Simulation summary

formula; space group; case; theory; remark; result
intermetallic Co3Sn2; #166; -; SOGGA; -; "N(E) within ~0.4 eV of EF 1.371 states/eV per atom; spin polarisation of the electronic states near the Fermi level -47.97 %; highest spin moment of any atom 0.804 μ_B"
calcium platinum copper germanide Ca2Pt4CuGe3; #115; neutral v_Pt center (site 2 of 3), 30 atoms per supercell; r²SCAN; -; N(E) within ~0.4 eV of EF 0.423 states/eV per atom
intermetallic TiPtNiZn; #119; Nb_Ti center, 1 out of 8; HSEsol; -; N(E) within ~0.4 eV of EF 0.434 states/eV per atom
barium bismuth phosphide Ba5Bi2P; #2; neutral v_Ba center (13-fold site), 32 atoms per supercell; rev-vdW-DF2; -; N(E) within ~0.4 eV of EF 0.401 states/eV per atom
intermetallic YScAgIn; #216; neutral v_Sc center, 32 atoms per supercell; r2SCAN+SOC; -; N(E) within ~0.4 eV of EF 0.692 states/eV per atom
ZrFe4Al8; C2/m; neutral Zr-on-Al antisite (14-fold site), 26-atom cell; HSE06; -; "N(E) within ~0.4 eV of EF 0.315 states/eV per atom; spin polarisation of the electronic states near the Fermi level -18.74 %; total magnetization of the cell 16.34 μ_B; highest spin moment of any atom 2.573 μ_B"
ordered Ta0.25Nb0.75Co; #6; -; vdW-DF2; -; N(E) within ~0.4 eV of EF 0.830 states/eV per atom
HfZr3Sb2P2; #156; neutral v_Zr center (site 1 of 3), 32 atoms per supercell; MS-PBEl; -; N(E) within ~0.4 eV of EF 0.447 states/eV per atom
ScFe6Ga6; C2/m; Hg substituting for Ga (site 2 of 3), 1 in 12; r²SCAN; -; "N(E) within ~0.4 eV of EF 0.487 states/eV per atom; spin polarisation of the electronic states near the Fermi level -3.88 %; total magnetization of the cell 25.53 μ_B; highest spin moment of any atom 2.499 μ_B"
Ga2SbS4; I4/m; As substituting for Sb, 1 in 4; r²SCAN; doubtful: the average over energy may be far from the value at the Fermi level itself, and can even change the other way; N(E) within ~0.4 eV of EF 0.379 states/eV per atom
intermetallic In9Sn2Bi; #123; -; LDA; -; N(E) within ~0.4 eV of EF 0.508 states/eV per atom
ordered LaGa0.8Al0.2; #123; neutral v_Ga center (site 1 of 2), 40 atoms per supercell; HSE06; -; N(E) within ~0.4 eV of EF 0.480 states/eV per atom
YVOSe2; #12; -; HSE06; -; "N(E) within ~0.4 eV of EF 0.019 states/eV per atom; highest spin moment of any atom 1.929 μ_B"
silver chromium oxide Ag2CrO2; #164; neutral v_O center, 35 atoms per supercell; HSE06; -; "N(E) within ~0.4 eV of EF 0.091 states/eV per atom; spin polarisation of the electronic states near the Fermi level 40.44 %; total magnetization of the cell 21.23 μ_B; highest spin moment of any atom 2.602 μ_B"
intermetallic Mo3IrPtAl3; #146; neutral v_Ir center, 32 atoms per supercell; HSE06; -; N(E) within ~0.4 eV of EF 0.503 states/eV per atom
Zr4Ta4Se15S; #156; -; vdW-DF3-opt1; -; N(E) within ~0.4 eV of EF 0.390 states/eV per atom